Relaxed structures from a DFT study of Rh on Nb's site at the 1/2⟨111⟩ edge dislocation in Nb (Im-3m)

They can include metastable forms and reference structures, such as a clean host or a free molecule. Learned potentials proposed many of the starting structures, and made any amorphous part.

The defect in the dipole's cell (Nb413Rh), relaxed in PBEsol with the first 233 atoms held:
414
Lattice="32.6508 0 0 0.5205 27.8185 -2.6723 0 0 8.0168" pbc="T T T"
Nb 3.41 17.716 -1.375
Nb 6.192 17.789 -1.361
Nb 11.954 26.943 -1.353
Nb 9.033 27.004 -1.351
Nb 8.995 17.804 -1.336
Nb 3.279 22.367 -1.34
Nb 6.155 22.422 -1.344
Nb 9.017 22.437 -1.348
Nb 32.827 26.71 -1.335
Nb 3.171 26.859 -1.346
Nb 6.121 26.969 -1.348
Nb 3.302 5.685 -0.053
Nb 6.39 5.885 -0.086
Nb 30.233 0.993 -0.014
Nb 0.581 1.146 -0.026
Nb 15.481 1.141 0.003
Nb 3.584 1.307 -0.032
Nb 12.477 1.31 0.004
Nb 6.557 1.438 -0.029
Nb 9.505 1.443 -0.002
Nb 21.5 5.403 -0.008
Nb 24.36 5.384 -0.013
Nb 27.224 5.407 -0.016
Nb 18.624 5.462 0.002
Nb 30.104 5.469 -0.021
Nb 0.351 5.561 -0.037
Nb 15.724 5.557 0.021
Nb 12.765 5.692 0.037
Nb 29.946 10.129 0.016
Nb 32.67 10.267 0.012
Nb 2.693 10.448 0
Nb 13.425 10.468 -0.014
Nb 5.356 10.669 -0.003
Nb 10.761 10.688 -0.009
Nb 8.059 10.792 -0.005
Nb 2.559 15.285 -0.034
Nb 5.293 15.411 -0.029
Nb 10.831 15.423 0.014
Nb 8.061 15.461 -0.008
Nb 2.405 20.04 -0.023
Nb 5.227 20.105 -0.019
Nb 8.063 20.132 -0.009
Nb 10.899 20.116 -0.001
Nb 2.25 24.59 0.007
Nb 5.172 24.683 -0.001
Nb 8.065 24.728 -0.011
Nb 10.952 24.707 -0.021
Nb 9.659 5.895 0.06
Nb 4.67 8.166 1.25
Nb 7.227 8.385 1.241
Nb 20.5 3.145 1.339
Nb 23.394 3.094 1.328
Nb 26.281 3.11 1.319
Nb 17.57 3.249 1.349
Nb 29.187 3.184 1.31
Nb 32.135 3.3 1.299
Nb 2.482 3.455 1.286
Nb 5.515 3.633 1.29
Nb 8.533 3.694 1.328
Nb 20.587 7.726 1.312
Nb 23.418 7.691 1.316
Nb 26.255 7.699 1.328
Nb 29.085 7.746 1.334
Nb 17.778 7.8 1.318
Nb 31.895 7.833 1.331
Nb 15.009 7.916 1.344
Nb 2.006 7.959 1.305
Nb 1.711 12.812 1.332
Nb 4.395 12.996 1.317
Nb 12.624 12.958 1.338
Nb 7.131 13.103 1.322
Nb 9.905 13.091 1.343
Nb 1.579 17.634 1.296
Nb 4.333 17.747 1.3
Nb 7.125 17.8 1.319
Nb 9.928 17.796 1.343
Nb 1.353 22.313 1.34
Nb 4.239 22.39 1.33
Nb 7.11 22.431 1.327
Nb 9.97 22.432 1.323
Nb 1.178 26.762 1.334
Nb 4.16 26.903 1.324
Nb 12.938 26.906 1.319
Nb 7.095 26.991 1.324
Nb 10.002 26.994 1.32
Nb 14.587 3.4 1.363
Nb 11.556 3.588 1.361
Nb 12.324 8.103 1.392
Nb 9.76 8.363 1.449
Nb 1.583 1.199 2.643
Nb 4.579 1.356 2.639
Nb 7.54 1.46 2.65
Nb 31.067 5.497 2.647
Nb 1.327 5.598 2.631
Nb 4.307 5.744 2.611
Nb 7.445 5.911 2.619
Nb 0.761 15.171 2.644
Nb 3.465 15.334 2.638
Nb 6.213 15.436 2.649
Nb 3.344 20.066 2.65
Nb 11.918 24.685 2.648
Nb 31.23 1.042 2.654
Nb 13.477 1.254 2.675
Nb 10.491 1.409 2.674
Nb 19.585 5.438 2.669
Nb 22.454 5.392 2.662
Nb 25.314 5.388 2.658
Nb 28.182 5.424 2.655
Nb 16.697 5.521 2.687
Nb 13.761 5.641 2.702
Nb 10.708 5.841 2.738
Nb 30.86 10.171 2.688
Nb 0.913 10.322 2.68
Nb 14.311 10.4 2.653
Nb 3.578 10.52 2.668
Nb 11.655 10.622 2.663
Nb 6.257 10.727 2.669
Nb 8.96 10.781 2.669
Nb 11.748 15.392 2.689
Nb 8.987 15.458 2.673
Nb 6.172 20.118 2.656
Nb 9.008 20.131 2.667
Nb 32.925 24.504 2.688
Nb 3.228 24.626 2.676
Nb 6.139 24.705 2.668
Nb 9.026 24.729 2.659
Nb 5.519 8.267 3.889
Nb 21.468 3.121 4.008
Nb 24.356 3.092 3.997
Nb 27.246 3.13 3.988
Nb 18.552 3.208 4.018
Nb 30.165 3.218 3.98
Nb 0.478 3.348 3.967
Nb 15.587 3.345 4.031
Nb 3.492 3.516 3.958
Nb 12.568 3.525 4.036
Nb 6.523 3.672 3.973
Nb 9.539 3.677 4.014
Nb 21.529 7.71 3.985
Nb 24.364 7.689 3.992
Nb 27.2 7.711 4.003
Nb 18.711 7.77 3.987
Nb 30.025 7.771 4.008
Nb 0.172 7.871 3.996
Nb 15.926 7.873 4.006
Nb 2.905 8.016 3.965
Nb 13.208 8.029 4.043
Nb 8.07 8.384 3.988
Nb 32.579 12.689 4.011
Nb 2.602 12.876 4
Nb 5.299 13.046 3.986
Nb 8.057 13.111 4.001
Nb 10.819 13.059 4.019
Nb 2.492 17.678 3.969
Nb 5.261 17.772 3.977
Nb 8.06 17.805 4
Nb 10.86 17.782 4.021
Nb 2.317 22.342 4.008
Nb 5.198 22.408 4.001
Nb 8.063 22.436 3.999
Nb 10.923 22.423 3.994
Nb 31.825 26.657 4.012
Nb 2.176 26.812 4.002
Nb 5.144 26.94 3.997
Nb 13.928 26.86 3.991
Nb 8.065 27.003 3.995
Nb 10.976 26.972 3.992
Nb 10.613 8.295 4.126
Nb 29.24 0.946 5.333
Nb 32.231 1.093 5.322
Nb 14.479 1.197 5.348
Nb 2.585 1.254 5.315
Nb 5.571 1.402 5.312
Nb 11.483 1.362 5.349
Nb 8.523 1.462 5.334
Nb 20.543 5.418 5.339
Nb 23.407 5.386 5.333
Nb 26.268 5.395 5.329
Nb 29.142 5.445 5.326
Nb 32.032 5.528 5.313
Nb 2.31 5.639 5.299
Nb 5.342 5.82 5.266
Nb 15.199 10.337 5.321
Nb 1.804 10.383 5.349
Nb 12.541 10.544 5.335
Nb 4.464 10.599 5.34
Nb 9.86 10.743 5.339
Nb 7.158 10.771 5.339
Nb 1.658 15.23 5.313
Nb 4.376 15.377 5.312
Nb 7.136 15.454 5.328
Nb 1.47 20.009 5.324
Nb 4.285 20.088 5.324
Nb 7.117 20.128 5.332
Nb 9.954 20.126 5.343
Nb 4.203 24.656 5.346
Nb 7.102 24.72 5.337
Nb 9.988 24.722 5.328
Nb 17.661 5.49 5.352
Nb 14.746 5.596 5.37
Nb 11.752 5.76 5.393
Nb 8.58 5.912 5.356
Nb 31.768 10.217 5.36
Nb 9.91 15.445 5.353
Nb 1.266 24.55 5.356
Nb 31.147 3.257 6.648
Nb 1.477 3.4 6.634
Nb 4.504 3.579 6.631
Nb 3.794 8.084 6.621
Nb 6.368 8.347 6.551
Nb 22.432 3.104 6.676
Nb 25.318 3.097 6.667
Nb 19.529 3.174 6.687
Nb 28.215 3.155 6.657
Nb 16.581 3.294 6.699
Nb 13.58 3.459 6.709
Nb 10.547 3.64 6.699
Nb 7.53 3.692 6.659
Nb 19.647 7.746 6.658
Nb 22.473 7.699 6.658
Nb 25.31 7.691 6.669
Nb 28.143 7.726 6.677
Nb 16.848 7.834 6.669
Nb 30.961 7.8 6.679
Nb 1.093 7.912 6.66
Nb 14.101 7.968 6.701
Nb 8.903 8.386 6.742
Nb 0.82 12.751 6.68
Nb 3.497 12.938 6.667
Nb 11.725 13.014 6.689
Nb 6.211 13.083 6.66
Nb 8.982 13.107 6.681
Nb 11.458 8.194 6.768
Nb 22.573 17.087 -1.352
Nb 25.269 17.077 -1.358
Nb 27.959 17.23 -1.359
Nb 19.894 17.292 -1.352
Nb 30.625 17.425 -1.369
Nb 0.667 17.587 -1.376
Nb 23.877 21.878 -1.381
Nb 20.71 22.036 -1.394
Nb 17.687 22.233 -1.376
Nb 14.761 22.349 -1.362
Nb 11.88 22.414 -1.352
Nb 20.938 26.448 -1.353
Nb 17.943 26.634 -1.36
Nb 14.933 26.808 -1.356
Nb 17.233 17.502 -1.335
Nb 14.54 17.658 -1.319
Nb 11.786 17.762 -1.319
Nb 27.11 21.998 -1.295
Nb 30.124 22.165 -1.317
Nb 33.042 22.277 -1.329
Nb 23.886 26.347 -1.336
Nb 26.836 26.413 -1.32
Nb 29.824 26.557 -1.326
Nb 21.796 19.499 -0.114
Nb 21.438 0.849 0.001
Nb 24.345 0.811 -0.004
Nb 27.267 0.872 -0.009
Nb 18.488 0.971 0.001
Nb 21.577 10.047 -0.04
Nb 24.374 10.021 -0.02
Nb 27.173 10.045 0.003
Nb 18.809 10.136 -0.044
Nb 16.092 10.277 -0.031
Nb 24.396 14.712 -0.031
Nb 21.628 14.779 -0.038
Nb 27.137 14.781 -0.013
Nb 18.912 14.933 -0.027
Nb 29.832 14.937 -0.02
Nb 16.25 15.132 -0.001
Nb 32.512 15.115 -0.027
Nb 13.563 15.303 0.014
Nb 19.22 19.797 -0.042
Nb 29.523 19.794 0.01
Nb 32.259 19.931 -0.015
Nb 16.498 19.967 -0.017
Nb 13.714 20.066 0
Nb 22.887 24.108 -0.016
Nb 25.907 24.136 0.013
Nb 19.864 24.285 -0.04
Nb 28.935 24.299 0.027
Nb 16.842 24.486 -0.044
Nb 31.938 24.46 0.02
Nb 13.868 24.63 -0.032
Nb 24.323 19.451 0.062
Nb 26.887 19.571 0.087
Nb 20.695 12.444 1.288
Nb 23.456 12.374 1.305
Nb 26.227 12.389 1.328
Nb 28.974 12.481 1.341
Nb 17.975 12.584 1.299
Nb 31.681 12.634 1.339
Nb 15.298 12.768 1.318
Nb 23.46 17.06 1.316
Nb 26.157 17.13 1.31
Nb 20.76 17.194 1.313
Nb 28.849 17.305 1.312
Nb 18.118 17.441 1.336
Nb 31.518 17.483 1.301
Nb 15.437 17.611 1.347
Nb 21.765 21.902 1.276
Nb 18.667 22.179 1.285
Nb 15.72 22.32 1.3
Nb 12.835 22.397 1.316
Nb 21.927 26.393 1.321
Nb 24.865 26.35 1.346
Nb 18.949 26.564 1.318
Nb 30.828 26.61 1.344
Nb 15.937 26.75 1.317
Nb 12.706 17.735 1.355
Nb 25.097 21.934 1.352
Nb 28.153 22.076 1.37
Nb 31.099 22.207 1.352
Nb 27.83 26.46 1.352
Nb 22.507 10.034 2.637
Nb 19.727 10.102 2.628
Nb 16.99 10.228 2.635
Nb 22.542 14.747 2.633
Nb 25.305 14.736 2.65
Nb 19.82 14.885 2.641
Nb 30.724 14.998 2.649
Rh 22.623 19.327 2.582
Nb 20.105 19.722 2.6
Nb 17.408 19.927 2.646
Nb 20.892 24.194 2.627
Nb 17.846 24.424 2.628
Nb 14.851 24.59 2.638
Nb 22.411 0.825 2.673
Nb 25.314 0.822 2.667
Nb 19.48 0.919 2.675
Nb 28.249 0.906 2.664
Nb 16.491 1.079 2.676
Nb 25.307 10.024 2.661
Nb 28.101 10.071 2.681
Nb 28.036 14.833 2.657
Nb 17.14 15.073 2.666
Nb 14.462 15.252 2.684
Nb 25.122 19.482 2.744
Nb 27.733 19.669 2.717
Nb 30.41 19.847 2.673
Nb 0.533 19.971 2.654
Nb 14.649 20.04 2.67
Nb 11.84 20.105 2.673
Nb 23.888 24.093 2.672
Nb 26.915 24.188 2.702
Nb 29.941 24.36 2.703
Nb 22.796 21.85 3.893
Nb 19.67 22.12 3.94
Nb 21.611 12.414 3.964
Nb 24.378 12.37 3.986
Nb 27.147 12.411 4.003
Nb 18.88 12.537 3.963
Nb 29.881 12.527 4.013
Nb 16.191 12.707 3.983
Nb 13.518 12.896 4.003
Nb 24.391 17.046 3.979
Nb 21.682 17.161 3.977
Nb 27.066 17.172 3.977
Nb 19.013 17.374 3.994
Nb 29.735 17.365 3.979
Nb 32.417 17.538 3.97
Nb 16.336 17.563 4.015
Nb 13.626 17.7 4.028
Nb 29.139 22.125 4.041
Nb 32.074 22.241 4.022
Nb 16.693 22.282 3.97
Nb 13.797 22.376 3.986
Nb 22.905 26.364 4.001
Nb 25.846 26.375 4.024
Nb 19.948 26.504 3.992
Nb 28.822 26.505 4.022
Nb 16.94 26.693 3.986
Nb 26.086 21.937 4.058
Nb 20.952 19.635 5.205
Nb 23.376 0.812 5.342
Nb 26.287 0.844 5.336
Nb 20.462 0.878 5.347
Nb 17.493 1.021 5.347
Nb 23.439 10.022 5.316
Nb 26.241 10.03 5.34
Nb 20.648 10.072 5.301
Nb 17.895 10.179 5.303
Nb 23.456 14.731 5.315
Nb 26.231 14.743 5.333
Nb 20.715 14.82 5.314
Nb 28.936 14.881 5.327
Nb 18.031 15.008 5.329
Nb 31.618 15.055 5.319
Nb 15.357 15.193 5.349
Nb 23.499 19.403 5.289
Nb 18.32 19.867 5.298
Nb 31.337 19.89 5.335
Nb 15.573 20.008 5.339
Nb 12.778 20.089 5.346
Nb 24.889 24.111 5.343
Nb 21.888 24.153 5.314
Nb 18.859 24.356 5.304
Nb 15.846 24.541 5.306
Nb 12.891 24.661 5.317
Nb 29.025 10.097 5.356
Nb 12.656 15.352 5.362
Nb 26.036 19.493 5.43
Nb 28.626 19.729 5.371
Nb 27.922 24.236 5.375
Nb 30.944 24.409 5.371
Nb 22.531 12.392 6.641
Nb 19.781 12.482 6.633
Nb 17.081 12.643 6.649
Nb 25.306 12.37 6.666
Nb 28.064 12.44 6.681
Nb 30.783 12.577 6.685
Nb 14.408 12.83 6.667

The defect in the dipole's cell (Nb413Rh), relaxed in PBEsol with the first 234 atoms held:
414
Lattice="32.6508 0 0 0.5205 27.8185 -2.6723 0 0 8.0168" pbc="T T T"
Nb 3.41 17.716 -1.375
Nb 6.192 17.789 -1.361
Nb 11.879 22.409 -1.353
Nb 14.924 26.809 -1.356
Nb 11.954 26.943 -1.353
Nb 9.033 27.004 -1.351
Nb 8.995 17.804 -1.336
Nb 11.789 17.762 -1.32
Nb 3.279 22.367 -1.34
Nb 6.155 22.422 -1.344
Nb 9.017 22.437 -1.348
Nb 32.827 26.71 -1.335
Nb 3.171 26.859 -1.346
Nb 6.121 26.969 -1.348
Nb 3.302 5.685 -0.053
Nb 6.39 5.885 -0.086
Nb 30.233 0.993 -0.014
Nb 0.581 1.146 -0.026
Nb 15.481 1.141 0.003
Nb 3.584 1.307 -0.032
Nb 12.477 1.31 0.004
Nb 6.557 1.438 -0.029
Nb 9.505 1.443 -0.002
Nb 21.5 5.403 -0.008
Nb 24.36 5.384 -0.013
Nb 27.224 5.407 -0.016
Nb 18.624 5.462 0.002
Nb 30.104 5.469 -0.021
Nb 0.351 5.561 -0.037
Nb 15.724 5.557 0.021
Nb 12.765 5.692 0.037
Nb 16.091 10.279 -0.03
Nb 32.67 10.267 0.012
Nb 2.693 10.448 0
Nb 13.425 10.468 -0.014
Nb 5.356 10.669 -0.003
Nb 10.761 10.688 -0.009
Nb 8.059 10.792 -0.005
Nb 2.559 15.285 -0.034
Nb 5.293 15.411 -0.029
Nb 10.831 15.423 0.014
Nb 8.061 15.461 -0.008
Nb 2.405 20.04 -0.023
Nb 5.227 20.105 -0.019
Nb 8.063 20.132 -0.009
Nb 10.899 20.116 -0.001
Nb 2.25 24.59 0.007
Nb 5.172 24.683 -0.001
Nb 8.065 24.728 -0.011
Nb 10.952 24.707 -0.021
Nb 9.659 5.895 0.06
Nb 4.67 8.166 1.25
Nb 7.227 8.385 1.241
Nb 20.5 3.145 1.339
Nb 23.394 3.094 1.328
Nb 26.281 3.11 1.319
Nb 17.57 3.249 1.349
Nb 29.187 3.184 1.31
Nb 32.135 3.3 1.299
Nb 2.482 3.455 1.286
Nb 5.515 3.633 1.29
Nb 8.533 3.694 1.328
Nb 20.587 7.726 1.312
Nb 23.418 7.691 1.316
Nb 26.255 7.699 1.328
Nb 29.085 7.746 1.334
Nb 17.778 7.8 1.318
Nb 31.895 7.833 1.331
Nb 15.009 7.916 1.344
Nb 2.006 7.959 1.305
Nb 1.711 12.812 1.332
Nb 4.395 12.996 1.317
Nb 12.624 12.958 1.338
Nb 7.131 13.103 1.322
Nb 9.905 13.091 1.343
Nb 4.333 17.747 1.3
Nb 7.125 17.8 1.319
Nb 9.928 17.796 1.343
Nb 4.239 22.39 1.33
Nb 7.11 22.431 1.327
Nb 9.97 22.432 1.323
Nb 1.178 26.762 1.334
Nb 4.16 26.903 1.324
Nb 12.938 26.906 1.319
Nb 7.095 26.991 1.324
Nb 10.002 26.994 1.32
Nb 14.587 3.4 1.363
Nb 11.556 3.588 1.361
Nb 12.324 8.103 1.392
Nb 9.76 8.363 1.449
Nb 1.583 1.199 2.643
Nb 4.579 1.356 2.639
Nb 7.54 1.46 2.65
Nb 31.067 5.497 2.647
Nb 1.327 5.598 2.631
Nb 4.307 5.744 2.611
Nb 7.445 5.911 2.619
Nb 3.465 15.334 2.638
Nb 6.213 15.436 2.649
Nb 3.344 20.066 2.65
Nb 11.918 24.685 2.648
Nb 31.23 1.042 2.654
Nb 16.484 1.085 2.673
Nb 13.477 1.254 2.675
Nb 10.491 1.409 2.674
Nb 19.585 5.438 2.669
Nb 22.454 5.392 2.662
Nb 25.314 5.388 2.658
Nb 28.182 5.424 2.655
Nb 16.697 5.521 2.687
Nb 13.761 5.641 2.702
Nb 10.708 5.841 2.738
Nb 30.86 10.171 2.688
Nb 0.913 10.322 2.68
Nb 14.311 10.4 2.653
Nb 3.578 10.52 2.668
Nb 11.655 10.622 2.663
Nb 6.257 10.727 2.669
Nb 8.96 10.781 2.669
Nb 11.748 15.392 2.689
Nb 8.987 15.458 2.673
Nb 6.172 20.118 2.656
Nb 9.008 20.131 2.667
Nb 11.842 20.102 2.672
Nb 3.228 24.626 2.676
Nb 6.139 24.705 2.668
Nb 9.026 24.729 2.659
Nb 5.519 8.267 3.889
Nb 21.468 3.121 4.008
Nb 24.356 3.092 3.997
Nb 27.246 3.13 3.988
Nb 18.552 3.208 4.018
Nb 30.165 3.218 3.98
Nb 0.478 3.348 3.967
Nb 15.587 3.345 4.031
Nb 3.492 3.516 3.958
Nb 12.568 3.525 4.036
Nb 6.523 3.672 3.973
Nb 9.539 3.677 4.014
Nb 21.529 7.71 3.985
Nb 24.364 7.689 3.992
Nb 27.2 7.711 4.003
Nb 18.711 7.77 3.987
Nb 30.025 7.771 4.008
Nb 0.172 7.871 3.996
Nb 15.926 7.873 4.006
Nb 2.905 8.016 3.965
Nb 13.208 8.029 4.043
Nb 8.07 8.384 3.988
Nb 2.602 12.876 4
Nb 13.518 12.897 4.004
Nb 5.299 13.046 3.986
Nb 8.057 13.111 4.001
Nb 10.819 13.059 4.019
Nb 2.492 17.678 3.969
Nb 5.261 17.772 3.977
Nb 8.06 17.805 4
Nb 10.86 17.782 4.021
Nb 2.317 22.342 4.008
Nb 5.198 22.408 4.001
Nb 8.063 22.436 3.999
Nb 10.923 22.423 3.994
Nb 2.176 26.812 4.002
Nb 5.144 26.94 3.997
Nb 13.928 26.86 3.991
Nb 8.065 27.003 3.995
Nb 10.976 26.972 3.992
Nb 10.613 8.295 4.126
Nb 29.24 0.946 5.333
Nb 32.231 1.093 5.322
Nb 14.479 1.197 5.348
Nb 2.585 1.254 5.315
Nb 5.571 1.402 5.312
Nb 11.483 1.362 5.349
Nb 8.523 1.462 5.334
Nb 20.543 5.418 5.339
Nb 23.407 5.386 5.333
Nb 26.268 5.395 5.329
Nb 29.142 5.445 5.326
Nb 32.032 5.528 5.313
Nb 2.31 5.639 5.299
Nb 5.342 5.82 5.266
Nb 15.199 10.337 5.321
Nb 1.804 10.383 5.349
Nb 12.541 10.544 5.335
Nb 4.464 10.599 5.34
Nb 9.86 10.743 5.339
Nb 7.158 10.771 5.339
Nb 1.658 15.23 5.313
Nb 4.376 15.377 5.312
Nb 7.136 15.454 5.328
Nb 4.285 20.088 5.324
Nb 7.117 20.128 5.332
Nb 9.954 20.126 5.343
Nb 4.203 24.656 5.346
Nb 7.102 24.72 5.337
Nb 9.988 24.722 5.328
Nb 12.888 24.658 5.317
Nb 17.661 5.49 5.352
Nb 14.746 5.596 5.37
Nb 11.752 5.76 5.393
Nb 8.58 5.912 5.356
Nb 31.768 10.217 5.36
Nb 9.91 15.445 5.353
Nb 12.66 15.353 5.362
Nb 1.266 24.55 5.356
Nb 31.147 3.257 6.648
Nb 1.477 3.4 6.634
Nb 4.504 3.579 6.631
Nb 3.794 8.084 6.621
Nb 6.368 8.347 6.551
Nb 22.432 3.104 6.676
Nb 25.318 3.097 6.667
Nb 19.529 3.174 6.687
Nb 28.215 3.155 6.657
Nb 16.581 3.294 6.699
Nb 13.58 3.459 6.709
Nb 10.547 3.64 6.699
Nb 7.53 3.692 6.659
Nb 19.647 7.746 6.658
Nb 22.473 7.699 6.658
Nb 25.31 7.691 6.669
Nb 28.143 7.726 6.677
Nb 16.848 7.834 6.669
Nb 30.961 7.8 6.679
Nb 1.093 7.912 6.66
Nb 14.101 7.968 6.701
Nb 8.903 8.386 6.742
Nb 0.82 12.751 6.68
Nb 3.497 12.938 6.667
Nb 11.725 13.014 6.689
Nb 6.211 13.083 6.66
Nb 8.982 13.107 6.681
Nb 11.458 8.194 6.768
Nb 22.584 17.103 -1.359
Nb 25.298 17.055 -1.362
Nb 27.96 17.236 -1.369
Nb 30.627 17.427 -1.37
Nb 0.669 17.588 -1.377
Nb 23.825 21.824 -1.41
Nb 20.659 22.067 -1.401
Nb 17.664 22.242 -1.376
Nb 14.758 22.347 -1.362
Nb 20.941 26.455 -1.355
Nb 17.939 26.638 -1.36
Nb 19.905 17.31 -1.346
Nb 17.236 17.51 -1.33
Nb 14.543 17.658 -1.318
Nb 27.11 21.994 -1.303
Nb 30.127 22.169 -1.313
Nb 33.044 22.277 -1.33
Nb 23.888 26.342 -1.341
Nb 26.831 26.402 -1.323
Nb 29.819 26.553 -1.327
Nb 21.816 19.552 -0.155
Nb 19.223 19.812 -0.05
Nb 21.441 0.847 0
Nb 24.346 0.809 -0.007
Nb 27.265 0.87 -0.011
Nb 18.489 0.971 -0.001
Nb 21.575 10.049 -0.039
Nb 24.372 10.018 -0.019
Nb 27.172 10.045 0.003
Nb 18.807 10.137 -0.042
Nb 29.944 10.132 0.013
Nb 24.378 14.719 -0.019
Nb 21.62 14.772 -0.027
Nb 27.143 14.775 -0.008
Nb 18.925 14.948 -0.015
Nb 29.832 14.938 -0.022
Nb 16.253 15.135 0.002
Nb 32.51 15.115 -0.029
Nb 13.564 15.305 0.016
Nb 24.347 19.398 0.008
Nb 29.523 19.792 0.008
Nb 32.26 19.933 -0.018
Nb 16.5 19.969 -0.008
Nb 13.716 20.064 0.001
Nb 22.887 24.115 -0.023
Nb 25.892 24.127 0.004
Nb 19.86 24.295 -0.038
Nb 28.929 24.291 0.027
Nb 16.835 24.491 -0.041
Nb 31.94 24.46 0.02
Nb 13.866 24.628 -0.03
Nb 26.89 19.566 0.06
Nb 20.691 12.441 1.292
Nb 23.453 12.375 1.307
Nb 26.229 12.382 1.332
Nb 28.975 12.479 1.34
Nb 17.977 12.587 1.302
Nb 31.681 12.633 1.338
Nb 15.299 12.768 1.318
Nb 23.475 17.048 1.322
Nb 26.172 17.115 1.311
Nb 20.786 17.224 1.327
Nb 28.848 17.301 1.309
Nb 18.129 17.443 1.338
Nb 31.518 17.484 1.298
Nb 1.575 17.634 1.295
Nb 24.981 21.882 1.338
Nb 21.734 21.964 1.275
Nb 18.664 22.189 1.299
Nb 31.104 22.207 1.347
Nb 1.356 22.311 1.337
Nb 15.722 22.315 1.307
Nb 12.837 22.394 1.318
Nb 24.869 26.346 1.339
Nb 21.927 26.402 1.319
Nb 27.828 26.454 1.349
Nb 18.942 26.578 1.312
Nb 30.826 26.608 1.343
Nb 15.931 26.754 1.314
Nb 15.45 17.613 1.352
Nb 12.711 17.734 1.355
Nb 28.128 22.063 1.355
Nb 22.507 10.03 2.639
Nb 19.726 10.1 2.63
Nb 16.99 10.227 2.637
Nb 22.543 14.744 2.64
Nb 19.809 14.876 2.645
Nb 30.724 14.998 2.649
Nb 0.756 15.175 2.642
Nb 22.667 19.433 2.572
Nb 20.12 19.734 2.625
Nb 20.869 24.223 2.635
Nb 17.835 24.432 2.626
Nb 14.847 24.59 2.638
Nb 22.412 0.825 2.67
Nb 25.315 0.819 2.665
Nb 19.479 0.925 2.67
Nb 28.249 0.906 2.661
Nb 25.308 10.022 2.662
Nb 28.102 10.067 2.681
Nb 25.316 14.716 2.65
Nb 28.041 14.828 2.657
Nb 17.144 15.073 2.67
Nb 14.466 15.252 2.684
Nb 27.752 19.66 2.722
Nb 17.421 19.923 2.652
Nb 30.428 19.85 2.667
Nb 0.537 19.971 2.651
Nb 14.649 20.036 2.673
Nb 23.886 24.091 2.661
Nb 26.906 24.172 2.686
Nb 29.937 24.354 2.697
Nb 32.931 24.508 2.687
Nb 25.185 19.456 2.784
Nb 21.61 12.412 3.966
Nb 24.379 12.367 3.988
Nb 27.146 12.412 4.008
Nb 18.876 12.533 3.971
Nb 29.88 12.527 4.014
Nb 16.189 12.708 3.987
Nb 32.575 12.694 4.008
Nb 24.366 17.048 3.993
Nb 21.655 17.13 3.994
Nb 27.061 17.181 3.98
Nb 19.013 17.381 4.01
Nb 29.738 17.373 3.978
Nb 32.415 17.538 3.969
Nb 16.343 17.561 4.019
Nb 13.626 17.7 4.027
Nb 22.814 21.847 3.963
Nb 26.117 21.963 4.038
Nb 19.654 22.131 3.959
Nb 29.147 22.126 4.031
Nb 32.074 22.246 4.018
Nb 16.687 22.283 3.969
Nb 13.794 22.372 3.986
Nb 22.912 26.36 3.993
Nb 25.847 26.368 4.018
Nb 19.948 26.509 3.987
Nb 28.823 26.504 4.02
Nb 16.937 26.694 3.987
Nb 31.829 26.662 4.013
Nb 23.381 0.812 5.342
Nb 26.288 0.84 5.336
Nb 20.464 0.88 5.345
Nb 17.49 1.025 5.346
Nb 23.439 10.024 5.318
Nb 26.24 10.032 5.342
Nb 20.649 10.073 5.302
Nb 17.895 10.182 5.305
Nb 23.461 14.725 5.317
Nb 20.721 14.832 5.314
Nb 26.222 14.752 5.332
Nb 28.935 14.886 5.326
Nb 18.034 15.015 5.337
Nb 31.616 15.058 5.318
Rh 23.503 19.271 5.298
Nb 21.002 19.654 5.26
Nb 18.328 19.88 5.314
Nb 31.329 19.895 5.333
Nb 1.467 20.006 5.322
Nb 15.583 20.006 5.341
Nb 12.781 20.085 5.345
Nb 21.892 24.145 5.305
Nb 24.882 24.089 5.35
Nb 18.843 24.368 5.299
Nb 15.835 24.545 5.307
Nb 29.025 10.099 5.357
Nb 15.361 15.196 5.353
Nb 25.995 19.519 5.424
Nb 28.622 19.741 5.364
Nb 27.918 24.234 5.372
Nb 30.942 24.412 5.369
Nb 22.529 12.388 6.645
Nb 19.785 12.49 6.637
Nb 25.302 12.372 6.67
Nb 28.063 12.441 6.681
Nb 17.084 12.648 6.652
Nb 30.783 12.578 6.684
Nb 14.409 12.833 6.669
